Computed values

crystal, case, functional, remark, ¹⁷O NMR quadrupolar coupling parameter C_Q [MHz]
amorphous indium gallium zinc oxide with an atomic ratio of In:Ga:Zn = 1:3:2, "O atom (bonded to 2 Ga and 2 Zn; 3.77 Å from the defect) at interstitial H (charge +1; as a hydroxyl; nearest metals Ga at 2.5 Å, Ga at 2.6 Å, In at 2.9 Å, In at 3.3 Å and Zn at 3.5 Å)", LAK on r2SCAN geometries, "such values missed their lab check; a learned potential made the glass; the sign means little, as η is near 1", 2.69